At the r2SCAN level, a neutral missing P atom in orthorhombic phosphorus pentabromide (Pbcm, No. 57) (48-atom cell) shows a calculated largest E_g near the Fermi energy of 0.985 eV and a calculated HOMO-LUMO gap of 0.449 eV.